[Boltzmann equation in r2SCAN, with Mg's mass set to 137] magnesium orthovanadate [Cmce], temperature: 600, mass of: Mg, mass: 137.0: r2SCAN Boltzmann-transport lattice thermal conductivity κ_lat at 600 K, averaged over x, y and z, with the mass of one element artificially changed = 2.99 W/(m K), maximum directional κ_L at 600 K from the r2SCAN phonon Boltzmann transport equation with one element's mass modified = 3.18 W/(m K), κ_lat along the lowest-conductivity axis (T = 600 K, BTE, r²SCAN, mass of one atomic species changed) = 2.75 W/(m K), ratio of maximum to minimum directional lattice thermal conductivity at 600 K from the Boltzmann transport equation with r2SCAN and an altered atomic mass for one element = 1.16, r2SCAN BTE isotope-pure κ_ph at T = 600 K, averaged over directions, with one element assigned a different mass = 3.01 W/(m K), average phonon linewidth-to-frequency ratio at 600 K from the r2SCAN Boltzmann transport equation with the mass of one element modified = 4.54 %